amorphous InGaZnO4 of low density (4.75 g/cm³), O atom (bonded to 2 In and 2 Zn; 3.27 Å from the defect) at an O vacancy holding one H (charge +1; as H on metal; the missing O was bonded to 3 In; nearest metals In at 2.0 Å, In at 2.2 Å, In at 2.3 Å, Ga at 3.2 Å and Zn at 3.6 Å)
functional: r2SCAN
remark: such values missed their lab check; a learned potential made the glass
oxygen-17 quadrupolar coupling C_Q: -3.04 MHz
asymmetry ηQ of the quadrupole coupling tensor: 0.55